Computed values

Compound  Symmetry  System  Method  Remark  Result
W  #223  silicon impurity atoms dissolved  RPBE on r2SCAN geometries  the same calculation in r2SCAN missed its lab check on differences between solutes  activation energy for vacancy-mediated diffusion at equilibrium, referenced to the most stable site 5.73 eV
gaseous Rh(OOH)F5  -  -  ωB97X-D3(BJ)  spin-contaminated; a ground state's spin is unsure; a species has a lower, rearranged form  permanent dipole moment 7.09 D
gaseous Ta(SH)3  -  name: tris(sulfanyl)tantalum  binary-encounter-Bethe (BEB) theory on G0W0 levels//ωB97X-D3(BJ)  not checked against measurements; a ground state's spin is unsure  total electron-impact ionization cross section at 8 eV 0.142 Å²; total electron-impact ionization cross section at 10 eV 0.750 Å²; total electron-impact ionization cross section at 12 eV 2.08 Å²; total electron-impact ionization cross section at 15 eV 5.04 Å²; total electron-impact ionization cross section at 20 eV 9.60 Å²; total electron-impact ionization cross section at 30 eV 15.0 Å²
Re(0001) (clean surface)  -  ordered monolayer of the carboxylic acid C5H10O2 (R-COOH → RCOO* + ½ H2, R = butyl), 4.36 molecules per square nanometre, with 2 in the computational cell  r2SCAN+rVV10 on rev-vdW-DF2 geometries  this kind of calculation missed its lab check; such changes were mostly too negative  work function shift ΔΦ on coating -1.63 eV
organosilicate glass (SiCOH) with one methyl group to each Si (modelled as Si22C22O33H66)  -  reaction Si-CH3 + H2S → Si-SH + CH4 of one molecule with one Si-CH3 bond, at one 1.85 Å bond picked for a low transition state, with the attacked Si bonded to 2 O and 2 C, and the leaving C to 3 H and 1 Si at angles of 111°, 111° and 113° to the bond  rev-vdW-DF2 on r2SCAN+rVV10 geometries  not checked against measurements; the glass is a bond-switching model  pre-reactive complex energy relative to the separated reactants (free molecule and empty glass) -0.34 eV
otherwise H-covered Ge(001)-2×1  -  reaction Ge2H6(g) → Ge2H5* + H* (dissociative adsorption; Ge2H5 goes to the Ge atom and H to the Sn atom) at the two atoms of one dimer (bare Ge and bare Sn), 2.56 nm² cell  r2SCAN+rVV10  this method missed its lab check on barriers  transition-state energy relative to the adsorbed state 0.84 eV; ΔE‡ measured from the infinitely separated reactants 0.28 eV; energy barrier of the reverse step 1.78 eV; overall reaction barrier, maximum energy rise from any state to a subsequent state 0.84 eV
h-BN  P63/mmc  B on N's site next to interstitial H, at the measured lattice, charge 0, Cs symmetry, local vibrational mode: the only one, mainly a stretch of B-H  PBEsol  -  ω_harm 2275 1/cm
Ti(0001) (clean surface)  -  ordered monolayer of the phosphonic acid C8H19O3P (R-PO(OH)2 → RPO3H* + ½ H2, R = octyl)  optB88-vdW on rev-vdW-DF2 geometries  not checked against measurements; r2SCAN+rVV10's magnetism here may be an artefact; a small difference, which magnifies errors; at one density or more, a packing with broken molecules is lower, so the layer may not last; at one density or more, without spin, though the layer may be magnetic; at one density or more, a packing that reacted further is lower, so the layer may not last  differential reaction energy per molecule from 3.37 to 3.85 molecules/nm² (negative = favorable) -4.3 eV